Simulation summary

* Hg4Sn23 (space group I-43m): r2SCAN+rVV10 K$_0$ 44 GPa
* Ca$_2$MgTe$_3$ (space group P2/m, no. 10): r2SCAN+rVV10 K$_0$ 36 GPa
* Na$_8$SrCaFe$_6$(PO$_4$)$_8$ (space group P-1, no. 2): r2SCAN+U K$_0$ 78 GPa
* In$_4$AsP$_3$ (space group Amm2, no. 38): r2SCAN+rVV10 K$_0$ 68 GPa